DFT results

Calculations on cobaltous chromate [Pnma, No. 62] (+4.5% shear strain between [001] and [100]) with revTPSS (remark: doubtful) yield an E(ε) − E(0) of 3.643 meV per atom and a τ_shear of 2.410 GPa. With DFT-PBEsol, we obtain for MgCaF4 [Cmmm, No. 65] (+1.2% uniaxial strain along [100]) an E(ε) − E(0) of 0.742 meV per atom and a tension-positive uniaxial stress of 1.556 GPa. With DFT-PBE, we obtain for orthorhombic zinc germanium dinitride (+2.4% biaxial strain in the (001) plane) an E(ε) − E(0) of 14.38 meV per atom and an average in-plane stress (σ_xx + σ_yy)/2 (tensile > 0) of 7.990 GPa. Calculations on a sheet of HfSn2S5Se (+1.5% biaxial strain in its plane) with MACE-MPA-0 (machine-learned potential) yield an E(ε) − E(0) of 4.629 meV per atom and a mean in-plane stress (σ_xx + σ_yy)/2 (negative in compression) of 1.180 N/m. With PET-MAD-S 1.6 (machine-learned potential), we obtain for TiZrLaKO6 [I-4, No. 82] (+3% biaxial strain in the (001) plane) an E(ε) − E(0) of 20.25 meV per atom and an average in-plane stress (σ_xx + σ_yy)/2 (tensile > 0) of 8.098 GPa. With CHGNet 0.3.0 (machine-learned potential), we obtain for Cd4Se3S [P-43m, No. 215] (+1% biaxial strain in the (001) plane) an E(ε) − E(0) of 0.334 meV per atom and an average in-plane stress (σ_xx + σ_yy)/2 (tensile > 0) of 0.224 GPa. Calculations on ZnMg3S3Se [Pmm2, No. 25] (-3% biaxial strain in the (001) plane, other dimensions held) with WC yield an E(ε) − E(0) of 17.39 meV per atom and an average in-plane stress (σ_xx + σ_yy)/2 (tensile > 0) of -4.345 GPa. With DFT-PBE, we obtain for SiSn [P3m1, No. 156] (-1.5% biaxial strain in the (0001) plane, other dimensions held) an E(ε) − E(0) of 5.891 meV per atom and an average in-plane stress (σ_xx + σ_yy)/2 (tensile > 0) of -2.328 GPa.